Calculated properties

When a Na adatom on Mo(100) is calculated with transition-state theory on PBEsol (remark: the same calculation in r2SCAN+rVV10 missed its lab check on barriers), the single-path hopping rate in the most favourable direction at 25 °C is 1.9e+10 s⁻¹ and the single-path hopping rate in the most favourable direction at 100 °C is 4.7e+10 s⁻¹.
We ran PBE0-D3(BJ)//ωB97X-D3(BJ) on the reactant complex of the gas-phase abstraction ScCp2Cl + CH3 → ScCp2 + CH3Cl (doublet state) (remark: not checked against measurements) and found that its enthalpy relative to the separated reactants at 298 K is -19.5 kJ mol⁻¹.
We ran r²SCAN+rVV10 on the band of the Ga-O stretch of OH bonded to Ga (one mode per cell) at the reacting site before the step O-SiH3* + H2O → O-SiH2(OH)* + H2 (earlier: SiH3(NiPr2) binds at O-H and loses NiPr2 as HNiPr2) on a-InGaZnO4 terminated by OH at an areal density of 6.9 nm⁻² (computational cell 1.2 nm² in area) (remark: one small patch, and a learned potential made the glass) and found that its average bond length for the stretching mode is 1.821 Å and its Cartesian force constant of the bonded pair projected onto the bond axis is 16.7 eV/Å².
We ran HISS on germanium incorporated on the cadmium sublattice (Ge_Cd) in zinc-blende CdTe in F-43m (total magnetic moment 1 μB for q = +1 and 0 μB for q = 0) (remark: such values missed their lab check) and found that its relaxation energy in charge state +1, from the equilibrium geometry of charge state 0 is 0.31 eV, its Huang–Rhys factor S for relaxation in charge state +1 from the geometry of charge state 0 is 23, its effective vibrational quantum ħΩ at charge +1 along the generalized coordinate Q between charge states +1 and 0 is 13 meV, its relaxation energy in charge state 0, from the equilibrium geometry of charge state +1 is 0.34 eV, its Huang–Rhys factor S for relaxation in charge state 0 from the geometry of charge state +1 is 26 and its effective vibrational quantum ħΩ at charge 0 along the generalized coordinate Q between charge states +1 and 0 is 13 meV.
When an O atom (in C5MoO5; bonded to C, and to Si of the surface; O-C 1.35 Å, O-surface Si 1.66 Å) of reacted Mo(CO)6 (split into C5MoO5 (on N and Si) and CO (on N and Si)) on clean β-Si3N4(0001) surface (0.67 nm⁻² coverage) is calculated with r²SCAN ΔSCF on r²SCAN+rVV10 geometries (remark: not checked against measurements; the surface is metastable, as it has a lower form; other products may be lower), the ΔE_B(O 1s) vs. O bonded to C in gas-phase molybdenum hexacarbonyl is -1.58 eV, the initial-state part of the O 1s shift (relative to O bonded to C in gaseous hexacarbonylmolybdenum) is -0.70 eV and the final-state (screening) part of the O 1s shift (relative to O bonded to C in gaseous hexacarbonylmolybdenum) is -0.88 eV.
When the etch step (*Si)3SiCl + HF(g) → (*Si)2SiClF + *SiH (HF breaking the Si-Si back bond) on Si(111), with one H on each top Si atom (1.15 nm² cell) is calculated with rev-vdW-DF2//r²SCAN+rVV10 (remark: not checked against measurements), the initial-state adsorption energy E_ad (negative for binding) is -0.22 eV.
We ran GGA-PBEsol on a single In adatom on bare GaN(10-10) (remark: the same calculation in r2SCAN+rVV10 missed its lab check on metal adatoms) and found that its energy change on adsorbing an isolated atom on the surface (negative if bound) is -2.144 eV.
When an O-vacancy center plus extra F in the near-interface region of the HfO2/Si(001) structure (6.5 Å into amorphous HfO2 from interface 1, the upper Si(001) face against HfO2) is calculated with HSE (remark: one site in one model), the net spin moment, q = +1 is 0.00 Bohr magnetons, the d(F–Hf), shortest bond of the F atom, q = +1 is 2.152 Å and the Q(F) from IAO analysis, charge state +1 is -0.46 e.
We ran r²SCAN-D4//ωB97X-D3(BJ) on the intermediate complex on the reactant side of the transition state for the gas-phase insertion SiH2I2 + SiHCl → SiH2ClSiHI2 (in the singlet electronic state) (remark: not checked against measurements) and found that its enthalpy relative to the separated reactants at 298 K is -35.4 kJ mol⁻¹.
We ran DD-r²SCAN on Mg on Si's site next to interstitial C in 4H-SiC in P63mc (in its lowest form at each charge) (remark: not checked against measurements) and found that its trap level E_t − E_v (-/2-) is 2.66 eV, its ∂(ε(-1/-2) − E_VBM)/∂P is 4 meV/GPa and its ∂(E_CBM − ε(-1/-2))/∂P is -1 meV/GPa.
When the ligand transfer F* + ZrCl4 → Cl* + ZrFCl3, which hands Cl to a top Si atom (originally bonded to 3 O and 1 F) on F-covered α-cristobalite SiO2(101), 4.9 F per nm² (periodic surface cell, 1.63 nm² in area) is calculated with RPBE//r²SCAN+rVV10 (remark: r2SCAN+rVV10 missed its lab check on barriers; a higher saddle may lie on the way), the intrinsic activation energy (relative to the adsorbed reactant) is 1.41 eV, the energy of the TS referenced to the separated reactants is 1.71 eV, the reverse activation energy from the adsorbed products is 1.10 eV and the max_(i<j) (E_j − E_i) along the reaction path, including desorption is 1.71 eV.
We ran r²SCAN on HSE06 geometries on the beryllium-beryllium pair (Be_Al–Be_Al) in wurtzite AlN (charge -1, spin 1/2, about Cs symmetry, nucleus: N with 1 Be at 1.84 Å and 3 Al at 1.86 Å, 2.75 Å from the atom with the most spin) (remark: in a test radical the isotropic part was over 25% off the all-electron value) and found that its ¹⁴N isotropic hyperfine coupling constant is 12.0 MHz and its ¹⁴N anisotropic hyperfine constant b (A∥ = a + 2b) is 4.15 MHz.